Computed values

According to MACE-MPA-0 (machine-learned potential), SnPb3Si4C5Ge3 (Pm, monoclinic) has a Voigt–Reuss–Hill shear modulus of 27.04 GPa, a Young's modulus (Voigt–Reuss–Hill average) of 72.16 GPa, a maximum zone-centre vibrational frequency of the computational cell of 615.4 cm^-1, an energy of mixing ΔE_mix (reference states: Sn4Si4C5Ge3 and Pb4Si4C5Ge3, both in space group Pm) of -14.88 meV atom⁻¹, a νH of 0.334 and a polycrystalline longitudinal sound velocity of 4.083 km/s. At the PET-OMAD-S (machine-learned potential) level, TaW2Mo2C5 (P3m1) shows a Voigt–Reuss–Hill shear modulus of 212.3 GPa, a Young's modulus (Voigt–Reuss–Hill average) of 524.0 GPa, a c11 of 572.2 GPa, a c12 of 174.0 GPa, a c13 of 184.7 GPa and a c33 of 751.8 GPa. According to MACE-MPA-0+D3(BJ) (machine-learned potential), Ti2N2O (Cmc21, orthorhombic) has a Voigt–Reuss–Hill shear modulus of 23.40 GPa and a Young's modulus (Voigt–Reuss–Hill average) of 55.85 GPa. According to SevenNet-0 (machine-learned potential), LaYAg2W4O16 (C2) has a Voigt–Reuss–Hill shear modulus of 21.52 GPa, a Young's modulus (Voigt–Reuss–Hill average) of 58.95 GPa, a maximum zone-centre vibrational frequency of the computational cell of 873.6 cm^-1 and an energy of mixing ΔE_mix (reference states: LaAgW2O8 and YAgW2O8, both in space group C2/m) of 4.201 meV atom⁻¹. According to MEAM (force field), intermetallic Cr3Fe4 (C2/m, monoclinic) has a Voigt–Reuss–Hill shear modulus of 86.37 GPa and a Young's modulus (Voigt–Reuss–Hill average) of 223.9 GPa. According to PET-OMAD-S (machine-learned potential), TaNb5N6 (P-62m) has a Voigt–Reuss–Hill shear modulus of 173.6 GPa, a Young's modulus (Voigt–Reuss–Hill average) of 435.9 GPa, a c11 of 509.3 GPa, a c12 of 197.8 GPa, a c13 of 181.9 GPa and a c33 of 535.7 GPa. At the LDA level, Y2Sc3N5 (Immm) shows a Voigt–Reuss–Hill shear modulus of 150.9 GPa, a Young's modulus (Voigt–Reuss–Hill average) of 362.4 GPa and a νH of 0.201. According to PET-OMAD-S (machine-learned potential), SiGe3 (P-4m2) has a Voigt–Reuss–Hill shear modulus of 42.74 GPa, a Young's modulus (Voigt–Reuss–Hill average) of 106.5 GPa, an alloy formation energy referenced to the Fd-3m phases of silicon and germanium of 9.110 meV atom⁻¹, a νH of 0.246, a polycrystalline longitudinal sound velocity of 5.227 km/s and a shear sound speed (polycrystalline) of 3.032 km/s. At the MACE-MPA-0 (machine-learned potential) level, the yttrium scandium boride Y3ScB8 (P6/mmm, hexagonal) shows a Voigt–Reuss–Hill shear modulus of 140.6 GPa, a Young's modulus (Voigt–Reuss–Hill average) of 329.6 GPa, a c11 of 390.2 GPa, a c12 of 59.38 GPa, a c13 of 75.40 GPa and a c33 of 309.9 GPa. At the PET-MAD-S 1.6+D3(BJ) (machine-learned potential) level, Ti2Si3C5 (R3m) shows a Voigt–Reuss–Hill shear modulus of 108.4 GPa, a Young's modulus (Voigt–Reuss–Hill average) of 272.9 GPa, a c11 of 374.9 GPa, a c12 of 98.49 GPa, a c13 of 89.37 GPa and a c33 of 392.5 GPa. At the PBEsol level, the magnesium cadmium zinc oxide MgCdZnO3 (P3m1, trigonal) shows a Voigt–Reuss–Hill shear modulus of 28.81 GPa, a Young's modulus (Voigt–Reuss–Hill average) of 79.99 GPa, a c11 of 164.7 GPa, a c12 of 90.17 GPa and a c13 of 87.62 GPa. According to PET-OMAD-S (machine-learned potential), Ca4In4Sb3As (R3m) has a Voigt–Reuss–Hill shear modulus of 28.63 GPa, a Young's modulus (Voigt–Reuss–Hill average) of 68.94 GPa, a c11 of 68.99 GPa, a c12 of 20.48 GPa, a c13 of 23.12 GPa and a c33 of 79.04 GPa. According to PBEsol, InGa3As2Sb2 (Cm, monoclinic) (remark: doubtful) has a Voigt–Reuss–Hill shear modulus of 30.98 GPa, a Young's modulus (Voigt–Reuss–Hill average) of 78.44 GPa, a νH of 0.266, a Vickers hardness (empirical model) of 4.678 GPa, a polycrystalline longitudinal sound velocity of 4.191 km/s and a shear sound speed (polycrystalline) of 2.366 km/s. At the PET-OMat-S (machine-learned potential) level, Sc3B5P8 (Pm, monoclinic) shows a Voigt–Reuss–Hill shear modulus of 53.68 GPa, a Young's modulus (Voigt–Reuss–Hill average) of 127.1 GPa and a maximum zone-centre vibrational frequency of the computational cell of 805.8 cm^-1. According to PET-OMat-S+D3(BJ) (machine-learned potential), WMoSe3Te (Pmn21) has a Voigt–Reuss–Hill shear modulus of 35.14 GPa, a Young's modulus (Voigt–Reuss–Hill average) of 87.39 GPa and a νH of 0.244. According to PBE+D3(BJ), ordered TaBr2.5Cl1.5 (Cm, monoclinic) has a Voigt–Reuss–Hill shear modulus of 8.49 GPa, a Young's modulus (Voigt–Reuss–Hill average) of 21.72 GPa and a maximum zone-centre vibrational frequency of the computational cell of 330.8 cm^-1. According to PET-OMAD-S (machine-learned potential), In2GaSb3 (P3m1) has a Voigt–Reuss–Hill shear modulus of 21.93 GPa, a Young's modulus (Voigt–Reuss–Hill average) of 56.29 GPa, a c11 of 75.46 GPa, a c12 of 27.80 GPa, a c13 of 24.92 GPa and a c33 of 83.85 GPa. According to MACE-MPA-0 (machine-learned potential), ZnSnCTe (R3m, rhombohedral) has a Voigt–Reuss–Hill shear modulus of 14.67 GPa, a Young's modulus (Voigt–Reuss–Hill average) of 40.54 GPa, a c11 of 79.27 GPa, a c12 of 38.94 GPa, a c13 of 42.84 GPa and a c33 of 113.3 GPa. At the PET-OMat-S (machine-learned potential) level, the tungsten titanium iridium oxide WTiIr2O8 (Immm, orthorhombic) shows a Voigt–Reuss–Hill shear modulus of 93.00 GPa, a Young's modulus (Voigt–Reuss–Hill average) of 246.9 GPa, a νH of 0.328, a polycrystalline longitudinal sound velocity of 6.286 km/s, a shear sound speed (polycrystalline) of 3.183 km/s and a Debye temperature (elastic) of 474.5 K. According to MACE-MPA-0 (machine-learned potential), Sn4SeSO6 (R3m, rhombohedral) has a Voigt–Reuss–Hill shear modulus of 35.32 GPa, a Young's modulus (Voigt–Reuss–Hill average) of 90.77 GPa, a maximum zone-centre vibrational frequency of the computational cell of 488.5 cm^-1, an energy of mixing ΔE_mix (reference states: Sn2SO3 and Sn2SeO3, both in space group R-3m) of -2.109 meV atom⁻¹, a νH of 0.285 and a polycrystalline longitudinal sound velocity of 4.654 km/s. At the PET-OMAD-S (machine-learned potential) level, HfZrN2 (C2/m) shows a Voigt–Reuss–Hill shear modulus of 142.4 GPa, a Young's modulus (Voigt–Reuss–Hill average) of 359.9 GPa and a νH of 0.263. According to MACE-MPA-0 (machine-learned potential), KRbSn2O3 (R-3m) has a Voigt–Reuss–Hill shear modulus of 16.06 GPa, a Young's modulus (Voigt–Reuss–Hill average) of 38.38 GPa, a c11 of 66.51 GPa, a c12 of 17.67 GPa, a c13 of 3.89 GPa and a c33 of 27.52 GPa. According to PBE, HfZrGeSiO8 (I-4, tetragonal) has a Voigt–Reuss–Hill shear modulus of 89.38 GPa, a Young's modulus (Voigt–Reuss–Hill average) of 235.6 GPa, a c11 of 394.3 GPa, a c12 of 180.5 GPa, a c13 of 133.2 GPa and a c33 of 291.9 GPa. According to MACE-MPA-0 (machine-learned potential), ordered Si1.5Ge0.5C (Imm2, orthorhombic) has a Voigt–Reuss–Hill shear modulus of 68.91 GPa, a Young's modulus (Voigt–Reuss–Hill average) of 179.9 GPa, a νH of 0.305, a Vickers hardness (empirical model) of 10.40 GPa, a polycrystalline longitudinal sound velocity of 8.074 km/s and a shear sound speed (polycrystalline) of 4.276 km/s.